* Mn3Rh (P-4m2): r2SCAN meta-GGA formation energy -0.3 eV/atom